Compound, Space group, System, Theory, Result
LiAg3, #221, -, rev-vdW-DF2, volume 16.8 Å³ per atom
Cu2Al2SeTe3, C2, -, LDA, hole mass (harmonic mean over directions) 0.237 m_e
Ti2PdNiZn2In2, P-4m2, -, HSE, bulk modulus 129 GPa
MoPtS3Te, #156, -, LDA, calculated band gap 0.00 eV
FeB2, #191, -, GGA-PBEsol, net magnetic moment 0.21 μB per atom
Zr2Co, #139, -, r²SCAN, lowest optical phonon at the zone centre (negative if imaginary) 143.9 cm⁻¹
MgHfN2, #166, at 2.5 GPa, r²SCAN, lowest optical phonon at the zone centre (negative if imaginary) 168.6 cm⁻¹
RbKAgRhH6, #156, -, r2SCAN+D3(BJ)-ATM+SOC, mean electron effective mass 0.71 electron masses
ScNi2Al, #123, -, PET-OMat-S (machine-learned potential), shear modulus (Hill average) 45.36 GPa; Young's modulus (Hill average) 121.4 GPa; elastic constant C11 146.8 GPa; elastic constant C12 106.3 GPa; elastic constant C13 113.8 GPa; elastic constant C33 175.3 GPa
Zn7S2Se2Te3, #160, -, Stillinger-Weber (force field), volume 24.5 Å³ per atom
GaIn2BP4, Amm2, -, HSE, calculated band gap 0.96 eV
LaY2Cu3O6, C2/m, -, r²SCAN, volume 16.2 Å³ per atom